First-principles data

PBEsol on r2SCAN geometries predicts that amorphous Ti42C17N41 with one added Ru atom (largest interstitial voids as initial sites, relaxed, arithmetic mean over sites) (remark: not checked against measurements; a learned potential made the glass) has a solution energy relative to bulk Ru of 0.47 eV.

PBEsol on rescaled r2SCAN geometries predicts that the F interstitial in cubic CoSi in P2_13, cubic (most stable position, F coordination: 2 Si + 2 Co, F precursor: HF, by-product: H2) (remark: not checked against measurements) has a solution energy without ZPE correction of 5.66 eV and a solution energy including r2SCAN zero-point energy of 5.62 eV.

optB86b-vdW on r2SCAN geometries gives the Ag interstitial in tetragonal N5Ta4 in I4/m, tetragonal (remark: not checked against measurements) a solution energy of Ag relative to bulk Ag of 4.33 eV.

r2SCAN+rVV10 predicts that one N2 molecule in amorphous Al2SiO5 network (lowest-energy site in one cell, centered 2.48 Å from the nearest atom of the pristine glass, shortest contact N–O 2.48 Å) (remark: not checked against measurements; a learned potential made the glass) has a dissolution energy (referenced to the free gas, negative if favorable) of 0.76 eV and a zero-point vibrational energy (ZPVE) correction to the solution energy of 0.06 eV.